Task: estimate the optB88-vdW result for the (101) surface of HfSb2 (space group No. 140) (t_film = 6.8 Å) (remark: doubtful).
Answer: workfunction 4.56 eV

Q: What does HSE give for the (100) surface of Ni4Mo (space group No. 87) (t_film = 5.7 Å)?
A: The workfunction is 4.77 eV.

Q: What does optB88-vdW give for the (0001) surface of Pd6La2P (space group No. 166) (t_film = 17.0 Å)?
A: The workfunction is 4.37 eV.

Task: estimate the GGA-PBEsol result for the (11-20) surface of CrTiC (space group No. 160) (t_film = 5.9 Å).
Answer: workfunction 3.36 eV

Q: What does GGA-PBEsol give for the (110) surface of B2 CoSc (t_film = 6.5 Å) (remark: doubtful)?
A: The workfunction is 4.02 eV.

Task: estimate the r²SCAN result for a 2D slab of W4NbS10 (space group No. 8) (2-layer).
Answer: workfunction 5.88 eV

Task: estimate the LAK result for the (001) surface of Ga2Os (space group No. 70) (t_film = 4.3 Å) (remark: doubtful).
Answer: workfunction 4.53 eV

Task: estimate the GGA-PBEsol result for the (10-10) surface of SnAs (space group No. 194) (t_film = 10.3 Å).
Answer: workfunction 4.78 eV

Task: estimate the BEEF-vdW result for the (100) surface of ZnHfMg (space group No. 129) (t_film = 4.8 Å).
Answer: workfunction 3.65 eV

Q: What does r²SCAN give for the (11-20) surface of IrO3 (space group No. 167) (t_film = 12.0 Å)?
A: The workfunction is 6.79 eV.

Q: What does GGA-PBEsol give for the (001) surface of Ta2RuSi2 (space group C2/m) (7.9 Å film)?
A: The workfunction is 4.25 eV.

Task: estimate the GGA-PBEsol result for the (110) surface of VBaS3 (space group No. 20) (t_film = 5.7 Å).
Answer: workfunction 3.41 eV

Q: What does HSE give for the (100) surface of ScMg4Se5 (space group No. 139) (t_film = 7.7 Å)?
A: The workfunction is 3.21 eV.

Task: estimate the MS-B86bl result for the (100) surface of Np (space group No. 129) (t_film = 9.1 Å).
Answer: workfunction 3.38 eV

Task: estimate the r²SCAN result for the (0001) surface of Ag2Pt7 (space group No. 162) (t_film = 13.8 Å).
Answer: workfunction 5.75 eV

Q: What does r²SCAN give for the (110) surface of rutile-type RuO2 (t_film = 15.8 Å)?
A: The workfunction is 5.47 eV.
As measured, RuO2 (P42/mnm) has a work function of 4.95 eV (uniformly oxidised above 600 C).

Q: What does HSE give for the (11-20) surface of Pt3Ag (space group R-3m) (4.1 Å film)?
A: The workfunction is 4.92 eV.

Q: What does vdW-DF3-opt2 give for a (001) slab of Pd2Ti (~9 Å thick)?
A: The workfunction is 5.00 eV.

Q: What does r²SCAN give for the (100) surface of Al7Ga5 (space group No. 12) (t_film = 6.6 Å)?
A: The workfunction is 4.38 eV.

Q: What does AM05 give for the (10-10) surface of LaAu2In (space group P63/mmc) (12.5 Å film)?
A: The workfunction is 3.18 eV.

Q: What does HSE03 give for the (100) surface of Hf3Sb (space group I-4) (11.1 Å film)?
A: The workfunction is 3.55 eV.

Q: What does r2SCAN+SOC give for the (100) surface of AlGa2PtLa (space group No. 44) (t_film = 12.8 Å)?
A: The workfunction is 4.02 eV.

Q: What does GGA-PBEsol give for the (110) surface of Cu2Ag3 (space group No. 139) (t_film = 5.9 Å)?
A: The workfunction is 4.53 eV.

Q: What does r²SCAN give for the (110) surface of Au2Yb (space group No. 139) (t_film = 5.2 Å)?
A: The workfunction is 3.30 eV.

Task: estimate the r2SCAN+D3(BJ)-ATM result for the (101) surface of Nb2Ir2In (space group P4/mbm) (9.6 Å film).
Answer: workfunction 3.99 eV

Task: estimate the r²SCAN result for the (010) surface of CrWO4 (space group No. 65) (t_film = 13.4 Å) (remark: not the ground state).
Answer: workfunction 4.73 eV

Task: estimate the mBEEF result for the (11-20) surface of BaMgAuZn (space group R3m) (4.7 Å film).
Answer: workfunction 2.69 eV

Q: What does r²SCAN give for a 2D slab of V2Te3?
A: The workfunction is 4.72 eV.

Task: estimate the GGA-PBEsol result for the (10-10) surface of AlNiSc (space group No. 189) (t_film = 5.9 Å).
Answer: workfunction 3.34 eV

Q: What does r²SCAN give for a (110) slab of Pt4MoW (thickness ≈ 8 Å, V substituted for the outermost Mo)?
A: The workfunction is 5.04 eV.

Task: estimate the r²SCAN result for a Cl_{Se} center (next to 2 Mo and 1 Sn) in a sheet of MoSnSe4 (1 of 24 replaced) (remark: doubtful).
Answer: workfunction 5.57 eV

Q: What does r²SCAN give for the (010) surface of IrLaCa2 (space group No. 62) (t_film = 14.4 Å)?
A: The workfunction is 2.63 eV.